SrRuSn₂ (No. 11) by r2SCAN → principal EFG component V_zz at the Sr site -2.27 ×10²¹ V/m², η of the EFG at Sr 0.96, absolute value of eQV_zz/h at the strontium nucleus 16.8 MHz, highest pure quadrupole resonance frequency of strontium 2.57 MHz, principal EFG component V_zz at the Ru site -2.95 ×10²¹ V/m², η of the EFG at Ru 0.57
GdSeCl (Pmmn) by r2SCAN+rVV10 → principal EFG component V_zz at the Gd site -5.24 ×10²¹ V/m², η of the EFG at Gd 0.07, absolute value of eQV_zz/h at the gadolinium nucleus 161 MHz, highest pure quadrupole resonance frequency of gadolinium 80.6 MHz, principal EFG component V_zz at the Se site 1.90 ×10²¹ V/m², η of the EFG at Se 0.86
Rb₄LiPa₃Te₈ (No. 166) by r2SCAN+rVV10 → principal EFG component V_zz at the Li site 0.00 ×10²¹ V/m²
Sc₈CAs₃Se₃ (No. 166) by r2SCAN → principal EFG component V_zz at the Se site 1.86 ×10²¹ V/m², η of the EFG at Se 0.98
ordered LaSb₀.₅P₀.₅ (No. 123) by r2SCAN+rVV10 → principal EFG component V_zz at the Sb site -1.04 ×10²¹ V/m², η of the EFG at Sb 0.00, absolute value of eQV_zz/h at the antimony nucleus 13.7 MHz, highest pure quadrupole resonance frequency of antimony 4.10 MHz, principal EFG component V_zz at the P site 0.28 ×10²¹ V/m², η of the EFG at P 0.00
C₃H₈ON₂ (No. 18) by r2SCAN+rVV10 → principal EFG component V_zz at the O site -12.0 ×10²¹ V/m², η of the EFG at O 0.93, absolute value of eQV_zz/h at the oxygen nucleus 7.46 MHz, highest pure quadrupole resonance frequency of oxygen 1.99 MHz, principal EFG component V_zz at the N site -9.54 ×10²¹ V/m², η of the EFG at N 0.29
C₅H₅AgClN₃O₃ (No. 18) by r2SCAN+rVV10 → principal EFG component V_zz at the Ag site -12.0 ×10²¹ V/m², η of the EFG at Ag 0.58, principal EFG component V_zz at the Cl site 33.6 ×10²¹ V/m², η of the EFG at Cl 0.16, absolute value of eQV_zz/h at the chlorine nucleus 66.4 MHz, highest pure quadrupole resonance frequency of chlorine 33.4 MHz
Ti2CN (R-3m) by r2SCAN → principal EFG component V_zz at the Ti site 0.10 ×10²¹ V/m², η of the EFG at Ti 0.00, absolute value of eQV_zz/h at the titanium nucleus 0.591 MHz, highest pure quadrupole resonance frequency of titanium 0.127 MHz, principal EFG component V_zz at the C site -0.01 ×10²¹ V/m², principal EFG component V_zz at the N site -0.18 ×10²¹ V/m²